crystal, case, method, remark, shortest bond length N-C [Å], longest bond length N-C [Å], shortest bond length N-Mo (to the surface) [Å], longest bond length N-Mo (to the surface) [Å], height above the adsorbate-free surface's top heavy atom [Å]
"Mo(110), with half a layer of O in threefold hollows (2×1)", "N atom (in C2H6N; bonded to 2 C, and to 2 Mo of the surface) of the adsorbed product of the step SiMe3(NMe2) → SiMe3* + NMe2*, coverage 0.89 per nm²", r2SCAN+rVV10, the product may have lower forms, 1.46, 1.47, 2.16, 2.21, 0.7